Relaxed structures from a DFT study of an adlayer of EtCp on Al-terminated NiAl(100)

They can include metastable forms and reference structures, such as a clean host or a free molecule. Learned potentials proposed many of the starting structures, and made any amorphous part.

A slab (Al72C7H9Ni54), relaxed in rev-vdW-DF2 with the first 72 atoms held:
142
Lattice="12.2214 0 0 0 12.2214 0 0 0 30" pbc="T T F"
Al 2.037 0 6
Al 6.111 0 6
Al 10.184 0 6
Al 0 2.037 6
Al 4.074 2.037 6
Al 8.148 2.037 6
Al 2.037 4.074 6
Al 6.111 4.074 6
Al 10.184 4.074 6
Al 0 6.111 6
Al 4.074 6.111 6
Al 8.148 6.111 6
Al 2.037 8.148 6
Al 6.111 8.148 6
Al 10.184 8.148 6
Al 0 10.184 6
Al 4.074 10.184 6
Al 8.148 10.184 6
Ni 0 0 7.44
Ni 4.074 0 7.44
Ni 8.148 0 7.44
Ni 2.037 2.037 7.44
Ni 6.111 2.037 7.44
Ni 10.184 2.037 7.44
Ni 0 4.074 7.44
Ni 4.074 4.074 7.44
Ni 8.148 4.074 7.44
Ni 2.037 6.111 7.44
Ni 6.111 6.111 7.44
Ni 10.184 6.111 7.44
Ni 0 8.148 7.44
Ni 4.074 8.148 7.44
Ni 8.148 8.148 7.44
Ni 2.037 10.184 7.44
Ni 6.111 10.184 7.44
Ni 10.184 10.184 7.44
Al 2.037 0 8.881
Al 6.111 0 8.881
Al 10.184 0 8.881
Al 0 2.037 8.881
Al 4.074 2.037 8.881
Al 8.148 2.037 8.881
Al 2.037 4.074 8.881
Al 6.111 4.074 8.881
Al 10.184 4.074 8.881
Al 0 6.111 8.881
Al 4.074 6.111 8.881
Al 8.148 6.111 8.881
Al 2.037 8.148 8.881
Al 6.111 8.148 8.881
Al 10.184 8.148 8.881
Al 0 10.184 8.881
Al 4.074 10.184 8.881
Al 8.148 10.184 8.881
Ni 0 0 10.321
Ni 4.074 0 10.321
Ni 8.148 0 10.321
Ni 2.037 2.037 10.321
Ni 6.111 2.037 10.321
Ni 10.184 2.037 10.321
Ni 0 4.074 10.321
Ni 4.074 4.074 10.321
Ni 8.148 4.074 10.321
Ni 2.037 6.111 10.321
Ni 6.111 6.111 10.321
Ni 10.184 6.111 10.321
Ni 0 8.148 10.321
Ni 4.074 8.148 10.321
Ni 8.148 8.148 10.321
Ni 2.037 10.184 10.321
Ni 6.111 10.184 10.321
Ni 10.184 10.184 10.321
Al 2.033 -0.001 11.756
Al 6.105 0.001 11.789
Al 4.079 2.042 11.78
Al 8.141 2.046 11.775
Al 12.218 2.032 11.754
Al 2.043 4.079 11.779
Al 6.113 4.066 11.783
Al 10.183 4.076 11.781
Al 0.004 6.107 11.788
Al 4.069 6.112 11.782
Al 8.169 6.118 11.779
Al 2.043 8.141 11.776
Al 10.174 8.138 11.781
Al 6.117 8.166 11.783
Al 4.075 10.183 11.779
Al 8.137 10.173 11.783
Al 12.215 10.185 11.754
Al 10.187 12.219 11.752
Ni 8.162 0.011 13.205
Ni 2.003 2.008 13.188
Ni 10.206 2.001 13.195
Ni 0.003 4.051 13.24
Ni 6.131 6.127 13.173
Ni 0.011 8.157 13.226
Ni 1.995 10.207 13.187
Ni 10.201 10.209 13.192
Ni 4.057 0.003 13.252
Ni 6.112 2.048 13.317
Ni 4.105 4.108 13.256
Ni 8.129 4.094 13.262
Ni 2.055 6.112 13.309
Ni 10.198 6.095 13.316
Ni 4.096 8.123 13.256
Ni 8.114 8.122 13.34
Ni 6.094 10.185 13.317
Ni 12.212 12.215 13.262
Al 6.116 0.008 14.638
Al -0.001 2.03 14.624
Al 8.19 2.035 14.615
Al 4.022 2.053 14.605
Al 2.05 4.026 14.609
Al 10.184 4.018 14.616
Al 0.021 6.103 14.637
Al 2.043 8.191 14.615
Al 10.201 8.183 14.582
Al 4.009 10.178 14.606
Al 8.177 10.213 14.603
Al 12.212 10.176 14.629
Al 2.027 12.22 14.621
Al 10.17 12.213 14.629
Al 6.107 4.078 14.696
Al 4.072 6.107 14.714
Al 8.147 6.087 14.678
Al 6.08 8.148 14.703
C 6.088 4.97 16.525
C 5.01 6.12 16.517
C 5.837 7.426 16.677
C 7.402 5.687 16.8
H 8.314 8.834 17.035
C 7.169 7.039 17.087
H 8.264 5.154 17.21
H 5.377 8.248 17.242
H 5.889 4.226 17.316
H 4.31 6.003 17.363
H 10.022 6.957 17.355
C 8.129 7.986 17.731
C 9.456 7.394 18.195
H 10.088 8.172 18.646
H 7.595 8.449 18.582
H 9.302 6.602 18.943

A slab (Al72C7H9Ni54), relaxed in rev-vdW-DF2 with the first 72 atoms held:
142
Lattice="12.2214 0 0 0 12.2214 0 0 0 30" pbc="T T F"
Al 2.037 0 6
Al 6.111 0 6
Al 10.184 0 6
Al 0 2.037 6
Al 4.074 2.037 6
Al 8.148 2.037 6
Al 2.037 4.074 6
Al 6.111 4.074 6
Al 10.184 4.074 6
Al 0 6.111 6
Al 4.074 6.111 6
Al 8.148 6.111 6
Al 2.037 8.148 6
Al 6.111 8.148 6
Al 10.184 8.148 6
Al 0 10.184 6
Al 4.074 10.184 6
Al 8.148 10.184 6
Ni 0 0 7.44
Ni 4.074 0 7.44
Ni 8.148 0 7.44
Ni 2.037 2.037 7.44
Ni 6.111 2.037 7.44
Ni 10.184 2.037 7.44
Ni 0 4.074 7.44
Ni 4.074 4.074 7.44
Ni 8.148 4.074 7.44
Ni 2.037 6.111 7.44
Ni 6.111 6.111 7.44
Ni 10.184 6.111 7.44
Ni 0 8.148 7.44
Ni 4.074 8.148 7.44
Ni 8.148 8.148 7.44
Ni 2.037 10.184 7.44
Ni 6.111 10.184 7.44
Ni 10.184 10.184 7.44
Al 2.037 0 8.881
Al 6.111 0 8.881
Al 10.184 0 8.881
Al 0 2.037 8.881
Al 4.074 2.037 8.881
Al 8.148 2.037 8.881
Al 2.037 4.074 8.881
Al 6.111 4.074 8.881
Al 10.184 4.074 8.881
Al 0 6.111 8.881
Al 4.074 6.111 8.881
Al 8.148 6.111 8.881
Al 2.037 8.148 8.881
Al 6.111 8.148 8.881
Al 10.184 8.148 8.881
Al 0 10.184 8.881
Al 4.074 10.184 8.881
Al 8.148 10.184 8.881
Ni 0 0 10.321
Ni 4.074 0 10.321
Ni 8.148 0 10.321
Ni 2.037 2.037 10.321
Ni 6.111 2.037 10.321
Ni 10.184 2.037 10.321
Ni 0 4.074 10.321
Ni 4.074 4.074 10.321
Ni 8.148 4.074 10.321
Ni 2.037 6.111 10.321
Ni 6.111 6.111 10.321
Ni 10.184 6.111 10.321
Ni 0 8.148 10.321
Ni 4.074 8.148 10.321
Ni 8.148 8.148 10.321
Ni 2.037 10.184 10.321
Ni 6.111 10.184 10.321
Ni 10.184 10.184 10.321
Al 2.035 0.008 11.782
Al 0.007 2.028 11.775
Al 4.069 2.032 11.78
Al 8.15 2.042 11.754
Al 2.042 4.073 11.789
Al 6.114 4.075 11.756
Al 10.182 4.077 11.752
Al 0.011 6.122 11.783
Al 4.072 6.112 11.779
Al 8.154 6.11 11.754
Al 2.031 8.129 11.783
Al 6.104 8.155 11.776
Al 10.195 8.157 11.781
Al 4.079 10.183 11.783
Al 8.144 10.188 11.788
Al 12.199 10.178 11.778
Al 6.105 12.216 11.779
Al 10.186 12.219 11.781
Ni 8.144 0.023 13.24
Ni 6.145 2.066 13.188
Ni 10.163 2.073 13.195
Ni 12.207 4.063 13.205
Ni 6.152 6.089 13.187
Ni 10.168 6.086 13.193
Ni 8.136 8.138 13.227
Ni 2.017 10.168 13.172
Ni 2.035 2.026 13.317
Ni 4.091 4.072 13.252
Ni 8.157 4.08 13.262
Ni 2.054 6.111 13.317
Ni 0.034 8.173 13.339
Ni 4.051 8.173 13.256
Ni 6.092 10.183 13.31
Ni 10.171 10.201 13.316
Ni 0.019 12.202 13.261
Ni 4.043 12.187 13.256
Al 6.097 0.048 14.609
Al 10.185 0.056 14.616
Al 4.125 2.021 14.605
Al 8.149 2.044 14.624
Al 12.179 2.039 14.615
Al 2.032 4.067 14.638
Al 6.121 4.076 14.621
Al 10.198 4.082 14.63
Al 4.138 6.117 14.606
Al 8.156 6.119 14.629
Al 12.192 6.082 14.603
Al 6.104 8.104 14.616
Al 10.168 8.112 14.581
Al 8.127 10.193 14.637
Al 2.066 8.147 14.704
Al 0.001 10.209 14.677
Al 4.075 10.188 14.715
Al 2.04 12.218 14.695
C 3.135 10.175 16.518
C 2.058 11.327 16.525
C 2.307 8.87 16.676
C 0.744 10.612 16.8
H 12.051 7.464 17.034
C 0.974 9.259 17.086
H 2.764 8.048 17.243
H 12.102 11.145 17.207
H 10.343 9.344 17.343
H 2.258 12.071 17.315
H 3.834 10.291 17.363
C 0.012 8.314 17.729
C 10.905 8.907 18.186
H 0.542 7.853 18.582
H 10.27 8.131 18.636
H 11.056 9.7 18.933

A slab (Al72C7H9Ni54), relaxed in rev-vdW-DF2 with the first 72 atoms held:
142
Lattice="12.2214 0 0 0 12.2214 0 0 0 30" pbc="T T F"
Al 2.037 0 6
Al 6.111 0 6
Al 10.184 0 6
Al 0 2.037 6
Al 4.074 2.037 6
Al 8.148 2.037 6
Al 2.037 4.074 6
Al 6.111 4.074 6
Al 10.184 4.074 6
Al 0 6.111 6
Al 4.074 6.111 6
Al 8.148 6.111 6
Al 2.037 8.148 6
Al 6.111 8.148 6
Al 10.184 8.148 6
Al 0 10.184 6
Al 4.074 10.184 6
Al 8.148 10.184 6
Ni 0 0 7.44
Ni 4.074 0 7.44
Ni 8.148 0 7.44
Ni 2.037 2.037 7.44
Ni 6.111 2.037 7.44
Ni 10.184 2.037 7.44
Ni 0 4.074 7.44
Ni 4.074 4.074 7.44
Ni 8.148 4.074 7.44
Ni 2.037 6.111 7.44
Ni 6.111 6.111 7.44
Ni 10.184 6.111 7.44
Ni 0 8.148 7.44
Ni 4.074 8.148 7.44
Ni 8.148 8.148 7.44
Ni 2.037 10.184 7.44
Ni 6.111 10.184 7.44
Ni 10.184 10.184 7.44
Al 2.037 0 8.881
Al 6.111 0 8.881
Al 10.184 0 8.881
Al 0 2.037 8.881
Al 4.074 2.037 8.881
Al 8.148 2.037 8.881
Al 2.037 4.074 8.881
Al 6.111 4.074 8.881
Al 10.184 4.074 8.881
Al 0 6.111 8.881
Al 4.074 6.111 8.881
Al 8.148 6.111 8.881
Al 2.037 8.148 8.881
Al 6.111 8.148 8.881
Al 10.184 8.148 8.881
Al 0 10.184 8.881
Al 4.074 10.184 8.881
Al 8.148 10.184 8.881
Ni 0 0 10.321
Ni 4.074 0 10.321
Ni 8.148 0 10.321
Ni 2.037 2.037 10.321
Ni 6.111 2.037 10.321
Ni 10.184 2.037 10.321
Ni 0 4.074 10.321
Ni 4.074 4.074 10.321
Ni 8.148 4.074 10.321
Ni 2.037 6.111 10.321
Ni 6.111 6.111 10.321
Ni 10.184 6.111 10.321
Ni 0 8.148 10.321
Ni 4.074 8.148 10.321
Ni 8.148 8.148 10.321
Ni 2.037 10.184 10.321
Ni 6.111 10.184 10.321
Ni 10.184 10.184 10.321
Al 10.191 0.02 11.778
Al 4.067 2.039 11.753
Al 8.149 2.036 11.778
Al 12.213 2.027 11.782
Al 2.039 4.067 11.753
Al 6.107 4.073 11.755
Al 10.179 4.078 11.788
Al 4.073 6.107 11.755
Al 8.153 6.116 11.781
Al 12.214 6.118 11.775
Al 2.036 8.149 11.778
Al 10.185 8.14 11.783
Al 6.116 8.153 11.781
Al 0.02 10.191 11.778
Al 4.078 10.179 11.788
Al 8.14 10.185 11.783
Al 2.027 12.213 11.782
Al 6.118 12.214 11.775
Ni 4.086 0.012 13.212
Ni 2.056 2.056 13.207
Ni 6.071 2.058 13.186
Ni 0.012 4.086 13.212
Ni 8.131 4.076 13.25
Ni 2.058 6.071 13.187
Ni 6.081 6.08 13.189
Ni 4.076 8.131 13.25
Ni 10.203 10.203 13.17
Ni 10.165 2.046 13.309
Ni 4.066 4.066 13.263
Ni 10.187 6.125 13.318
Ni 8.18 8.18 13.259
Ni 12.199 8.166 13.255
Ni 2.046 10.165 13.309
Ni 6.124 10.187 13.317
Ni 8.166 12.199 13.255
Ni 12.197 12.197 13.331
Al 2.061 0.025 14.596
Al 6.113 0.045 14.617
Al 4.069 2.024 14.628
Al 8.085 2.032 14.607
Al 0.025 2.061 14.595
Al 2.024 4.069 14.628
Al 6.102 4.072 14.621
Al 10.188 4.085 14.641
Al 0.045 6.114 14.617
Al 4.072 6.102 14.621
Al 8.098 6.125 14.609
Al 2.032 8.086 14.608
Al 6.125 8.098 14.609
Al 4.084 10.188 14.641
Al 10.159 0.002 14.676
Al 10.182 8.15 14.709
Al 0.002 10.16 14.677
Al 8.149 10.182 14.708
C 10.192 9.075 16.522
C 9.073 10.191 16.521
C 11.505 9.854 16.712
C 9.848 11.505 16.711
C 11.196 11.201 17.038
H 9.367 0.144 17.194
H 0.143 9.376 17.197
H 11.931 0.969 17.355
H 10.043 8.363 17.352
H 8.36 10.041 17.351
H 0.963 11.933 17.368
C 12.148 12.156 17.68
C 12.041 12.067 19.213
H 11.025 0.094 19.552
H 0.059 11.054 19.566
H 0.521 0.55 19.681

A slab (Al72C7H9Ni54), relaxed in rev-vdW-DF2 with the first 72 atoms held:
142
Lattice="12.2214 0 0 0 12.2214 0 0 0 30" pbc="T T F"
Al 2.037 0 6
Al 6.111 0 6
Al 10.184 0 6
Al 0 2.037 6
Al 4.074 2.037 6
Al 8.148 2.037 6
Al 2.037 4.074 6
Al 6.111 4.074 6
Al 10.184 4.074 6
Al 0 6.111 6
Al 4.074 6.111 6
Al 8.148 6.111 6
Al 2.037 8.148 6
Al 6.111 8.148 6
Al 10.184 8.148 6
Al 0 10.184 6
Al 4.074 10.184 6
Al 8.148 10.184 6
Ni 0 0 7.44
Ni 4.074 0 7.44
Ni 8.148 0 7.44
Ni 2.037 2.037 7.44
Ni 6.111 2.037 7.44
Ni 10.184 2.037 7.44
Ni 0 4.074 7.44
Ni 4.074 4.074 7.44
Ni 8.148 4.074 7.44
Ni 2.037 6.111 7.44
Ni 6.111 6.111 7.44
Ni 10.184 6.111 7.44
Ni 0 8.148 7.44
Ni 4.074 8.148 7.44
Ni 8.148 8.148 7.44
Ni 2.037 10.184 7.44
Ni 6.111 10.184 7.44
Ni 10.184 10.184 7.44
Al 2.037 0 8.881
Al 6.111 0 8.881
Al 10.184 0 8.881
Al 0 2.037 8.881
Al 4.074 2.037 8.881
Al 8.148 2.037 8.881
Al 2.037 4.074 8.881
Al 6.111 4.074 8.881
Al 10.184 4.074 8.881
Al 0 6.111 8.881
Al 4.074 6.111 8.881
Al 8.148 6.111 8.881
Al 2.037 8.148 8.881
Al 6.111 8.148 8.881
Al 10.184 8.148 8.881
Al 0 10.184 8.881
Al 4.074 10.184 8.881
Al 8.148 10.184 8.881
Ni 0 0 10.321
Ni 4.074 0 10.321
Ni 8.148 0 10.321
Ni 2.037 2.037 10.321
Ni 6.111 2.037 10.321
Ni 10.184 2.037 10.321
Ni 0 4.074 10.321
Ni 4.074 4.074 10.321
Ni 8.148 4.074 10.321
Ni 2.037 6.111 10.321
Ni 6.111 6.111 10.321
Ni 10.184 6.111 10.321
Ni 0 8.148 10.321
Ni 4.074 8.148 10.321
Ni 8.148 8.148 10.321
Ni 2.037 10.184 10.321
Ni 6.111 10.184 10.321
Ni 10.184 10.184 10.321
Al 2.036 0.008 11.783
Al 10.185 -0.001 11.778
Al 0.008 2.029 11.775
Al 4.068 2.032 11.781
Al 8.149 2.041 11.755
Al 2.042 4.07 11.788
Al 6.114 4.075 11.755
Al 10.182 4.081 11.753
Al 0.009 6.12 11.782
Al 4.073 6.112 11.778
Al 8.155 6.108 11.753
Al 2.031 8.127 11.778
Al 6.103 8.155 11.775
Al 10.194 8.156 11.782
Al 4.081 10.184 11.783
Al 8.143 10.19 11.788
Al 12.201 10.178 11.778
Al 6.106 12.216 11.781
Ni 8.146 0.017 13.25
Ni 6.141 2.067 13.189
Ni 10.164 2.076 13.187
Ni 12.209 4.061 13.21
Ni 6.15 6.09 13.186
Ni 10.166 6.092 13.206
Ni 8.135 8.136 13.213
Ni 2.018 10.166 13.17
Ni 2.035 2.023 13.318
Ni 4.091 4.072 13.25
Ni 8.156 4.082 13.263
Ni 2.056 6.102 13.309
Ni 0.025 8.172 13.331
Ni 4.055 8.17 13.255
Ni 6.096 10.182 13.318
Ni 10.175 10.204 13.309
Ni 0.022 12.203 13.256
Ni 4.041 12.188 13.259
Al 6.096 0.049 14.609
Al 10.189 0.062 14.608
Al 4.123 2.022 14.609
Al 8.15 2.045 14.622
Al 12.177 2.035 14.617
Al 2.033 4.063 14.641
Al 6.119 4.076 14.621
Al 10.197 4.079 14.628
Al 4.136 6.116 14.607
Al 8.152 6.123 14.628
Al 12.196 6.086 14.596
Al 6.107 8.103 14.617
Al 10.161 8.123 14.595
Al 8.136 10.182 14.641
Al 2.062 8.146 14.678
Al 4.072 10.186 14.71
Al 12.22 10.209 14.676
Al 2.039 12.219 14.708
C 3.144 10.176 16.521
C 2.032 11.298 16.522
C 2.361 8.863 16.705
C 0.718 10.527 16.719
C 1.014 9.178 17.039
H 2.837 8.006 17.198
H 12.076 11.011 17.194
H 0.247 7.197 17.33
H 2.186 12.013 17.349
H 11.241 8.478 17.396
H 3.855 10.32 17.354
C 0.058 8.229 17.681
C 0.199 8.281 19.213
H 1.216 8.003 19.524
H 12.211 9.291 19.594
H 11.713 7.582 19.68

A slab (Al72C7H9Ni54), relaxed in rev-vdW-DF2 with the first 72 atoms held:
142
Lattice="12.2214 0 0 0 12.2214 0 0 0 30" pbc="T T F"
Al 2.037 0 6
Al 6.111 0 6
Al 10.184 0 6
Al 0 2.037 6
Al 4.074 2.037 6
Al 8.148 2.037 6
Al 2.037 4.074 6
Al 6.111 4.074 6
Al 10.184 4.074 6
Al 0 6.111 6
Al 4.074 6.111 6
Al 8.148 6.111 6
Al 2.037 8.148 6
Al 6.111 8.148 6
Al 10.184 8.148 6
Al 0 10.184 6
Al 4.074 10.184 6
Al 8.148 10.184 6
Ni 0 0 7.44
Ni 4.074 0 7.44
Ni 8.148 0 7.44
Ni 2.037 2.037 7.44
Ni 6.111 2.037 7.44
Ni 10.184 2.037 7.44
Ni 0 4.074 7.44
Ni 4.074 4.074 7.44
Ni 8.148 4.074 7.44
Ni 2.037 6.111 7.44
Ni 6.111 6.111 7.44
Ni 10.184 6.111 7.44
Ni 0 8.148 7.44
Ni 4.074 8.148 7.44
Ni 8.148 8.148 7.44
Ni 2.037 10.184 7.44
Ni 6.111 10.184 7.44
Ni 10.184 10.184 7.44
Al 2.037 0 8.881
Al 6.111 0 8.881
Al 10.184 0 8.881
Al 0 2.037 8.881
Al 4.074 2.037 8.881
Al 8.148 2.037 8.881
Al 2.037 4.074 8.881
Al 6.111 4.074 8.881
Al 10.184 4.074 8.881
Al 0 6.111 8.881
Al 4.074 6.111 8.881
Al 8.148 6.111 8.881
Al 2.037 8.148 8.881
Al 6.111 8.148 8.881
Al 10.184 8.148 8.881
Al 0 10.184 8.881
Al 4.074 10.184 8.881
Al 8.148 10.184 8.881
Ni 0 0 10.321
Ni 4.074 0 10.321
Ni 8.148 0 10.321
Ni 2.037 2.037 10.321
Ni 6.111 2.037 10.321
Ni 10.184 2.037 10.321
Ni 0 4.074 10.321
Ni 4.074 4.074 10.321
Ni 8.148 4.074 10.321
Ni 2.037 6.111 10.321
Ni 6.111 6.111 10.321
Ni 10.184 6.111 10.321
Ni 0 8.148 10.321
Ni 4.074 8.148 10.321
Ni 8.148 8.148 10.321
Ni 2.037 10.184 10.321
Ni 6.111 10.184 10.321
Ni 10.184 10.184 10.321
Al 2.03 0.003 11.753
Al 6.112 -0.001 11.778
Al 0.002 2.03 11.753
Al 4.07 2.036 11.755
Al 8.143 2.041 11.788
Al 2.036 4.07 11.755
Al 6.116 4.079 11.781
Al 10.177 4.081 11.774
Al -0.001 6.111 11.778
Al 4.079 6.116 11.781
Al 8.148 6.103 11.783
Al 2.041 8.143 11.788
Al 6.103 8.149 11.783
Al 10.205 8.154 11.778
Al 4.082 10.177 11.775
Al 8.154 10.205 11.778
Al 12.212 10.176 11.782
Al 10.176 12.212 11.782
Ni 0.019 0.019 13.207
Ni 4.035 0.021 13.187
Ni 6.094 2.039 13.25
Ni 10.197 2.049 13.212
Ni 0.021 4.034 13.186
Ni 4.044 4.044 13.189
Ni 8.166 8.166 13.17
Ni 2.05 10.197 13.211
Ni 8.128 0.009 13.309
Ni 2.029 2.029 13.263
Ni 8.15 4.087 13.317
Ni 2.039 6.094 13.25
Ni 6.143 6.143 13.259
Ni 10.162 6.128 13.254
Ni 0.01 8.128 13.309
Ni 4.088 8.15 13.318
Ni 6.13 10.162 13.257
Ni 10.161 10.159 13.331
Al 10.21 0.024 14.596
Al 4.065 2.035 14.621
Al 8.151 2.048 14.641
Al 12.209 2.032 14.628
Al 2.035 4.065 14.621
Al 6.062 4.088 14.609
Al 10.229 4.077 14.616
Al 12.217 6.048 14.607
Al 4.089 6.061 14.609
Al 2.048 8.151 14.641
Al 0.025 10.209 14.595
Al 4.077 10.229 14.617
Al 2.032 12.209 14.628
Al 6.049 12.216 14.608
Al 8.146 6.112 14.708
Al 6.114 8.145 14.709
Al 10.187 8.121 14.676
Al 8.124 10.186 14.678
C 8.156 7.036 16.521
C 7.039 8.152 16.523
C 9.471 7.814 16.707
C 7.814 9.465 16.717
C 9.162 9.161 17.039
H 10.329 7.334 17.193
H 7.335 10.327 17.198
H 11.147 9.92 17.326
H 8.009 6.324 17.351
H 6.325 8.001 17.351
H 9.871 11.152 17.401
C 10.117 10.112 17.681
C 10.071 9.964 19.213
H 10.348 8.946 19.518
H 9.063 10.174 19.598
H 10.773 10.668 19.68

A slab (Al72C14H18Ni54), relaxed in rev-vdW-DF2 with the first 72 atoms held:
158
Lattice="12.2214 0 0 0 12.2214 0 0 0 30" pbc="T T F"
Al 2.037 0 6
Al 6.111 0 6
Al 10.184 0 6
Al 0 2.037 6
Al 4.074 2.037 6
Al 8.148 2.037 6
Al 2.037 4.074 6
Al 6.111 4.074 6
Al 10.184 4.074 6
Al 0 6.111 6
Al 4.074 6.111 6
Al 8.148 6.111 6
Al 2.037 8.148 6
Al 6.111 8.148 6
Al 10.184 8.148 6
Al 0 10.184 6
Al 4.074 10.184 6
Al 8.148 10.184 6
Ni 0 0 7.44
Ni 4.074 0 7.44
Ni 8.148 0 7.44
Ni 2.037 2.037 7.44
Ni 6.111 2.037 7.44
Ni 10.184 2.037 7.44
Ni 0 4.074 7.44
Ni 4.074 4.074 7.44
Ni 8.148 4.074 7.44
Ni 2.037 6.111 7.44
Ni 6.111 6.111 7.44
Ni 10.184 6.111 7.44
Ni 0 8.148 7.44
Ni 4.074 8.148 7.44
Ni 8.148 8.148 7.44
Ni 2.037 10.184 7.44
Ni 6.111 10.184 7.44
Ni 10.184 10.184 7.44
Al 2.037 0 8.881
Al 6.111 0 8.881
Al 10.184 0 8.881
Al 0 2.037 8.881
Al 4.074 2.037 8.881
Al 8.148 2.037 8.881
Al 2.037 4.074 8.881
Al 6.111 4.074 8.881
Al 10.184 4.074 8.881
Al 0 6.111 8.881
Al 4.074 6.111 8.881
Al 8.148 6.111 8.881
Al 2.037 8.148 8.881
Al 6.111 8.148 8.881
Al 10.184 8.148 8.881
Al 0 10.184 8.881
Al 4.074 10.184 8.881
Al 8.148 10.184 8.881
Ni 0 0 10.321
Ni 4.074 0 10.321
Ni 8.148 0 10.321
Ni 2.037 2.037 10.321
Ni 6.111 2.037 10.321
Ni 10.184 2.037 10.321
Ni 0 4.074 10.321
Ni 4.074 4.074 10.321
Ni 8.148 4.074 10.321
Ni 2.037 6.111 10.321
Ni 6.111 6.111 10.321
Ni 10.184 6.111 10.321
Ni 0 8.148 10.321
Ni 4.074 8.148 10.321
Ni 8.148 8.148 10.321
Ni 2.037 10.184 10.321
Ni 6.111 10.184 10.321
Ni 10.184 10.184 10.321
Al 2.019 0.003 11.761
Al 6.122 0.006 11.782
Al 0.018 2.026 11.764
Al 8.143 2.04 11.768
Al 4.069 2.055 11.771
Al 2.039 4.066 11.772
Al 6.115 4.069 11.776
Al 10.175 4.079 11.76
Al 4.064 6.117 11.782
Al 8.166 6.114 11.758
Al 12.219 6.101 11.763
Al 2.04 8.149 11.767
Al 10.165 8.138 11.762
Al 6.113 8.162 11.774
Al 0.008 10.188 11.758
Al 4.071 10.181 11.775
Al 8.147 10.178 11.774
Al 10.188 12.216 11.763
Ni 10.2 2.02 13.142
Ni 12.205 8.122 13.145
Ni 4.055 0.017 13.157
Ni 8.145 4.112 13.237
Ni 12.192 4.077 13.181
Ni 6.133 6.125 13.159
Ni 2.041 10.222 13.224
Ni 10.214 10.2 13.183
Ni 8.159 0.016 13.28
Ni 2.041 1.967 13.3
Ni 6.114 2.036 13.277
Ni 4.104 4.111 13.255
Ni 2.028 6.123 13.284
Ni 10.183 6.09 13.296
Ni 4.072 8.146 13.263
Ni 8.131 8.082 13.295
Ni 6.085 10.207 13.252
Ni 0.005 12.203 13.3
Al 2.017 4.047 14.537
Al 10.189 0.001 14.633
Al 4.081 2.049 14.633
Al 8.197 2.072 14.593
Al 12.186 2.059 14.594
Al 10.192 4.014 14.618
Al -0.001 6.105 14.631
Al 1.992 8.186 14.588
Al 10.209 8.174 14.568
Al 12.219 10.119 14.605
Al 8.169 10.165 14.552
Al 6.118 4.075 14.676
Al 4.066 6.122 14.693
Al 8.143 6.085 14.669
Al 6.096 8.165 14.655
Al 4.061 10.177 14.678
Al 2.038 12.185 14.688
Al 6.113 12.219 14.677
C 6.097 4.995 16.503
C 5.007 6.136 16.495
C 4.066 11.114 16.491
C 5.219 12.189 16.504
C 5.821 7.446 16.653
C 2.762 11.943 16.656
C 4.505 1.282 16.774
C 7.41 5.73 16.763
H 1.331 2.163 17.018
H 8.314 8.863 16.974
C 3.154 1.058 17.057
C 7.152 7.081 17.062
H 5.04 2.153 17.167
H 3.179 3.914 17.218
H 8.267 5.208 17.199
H 5.35 8.283 17.187
H 1.943 11.487 17.229
H 5.914 4.269 17.317
H 4.314 6.021 17.348
H 4.179 10.413 17.337
H 5.96 11.99 17.299
H 9.995 6.992 17.395
C 2.204 2.019 17.694
C 8.101 8.043 17.698
C 2.779 3.374 18.092
C 9.415 7.457 18.209
H 2.002 4.008 18.542
H 7.554 8.542 18.518
H 1.78 1.506 18.577
H 10.042 8.245 18.648
H 3.598 3.267 18.82
H 9.239 6.69 18.977
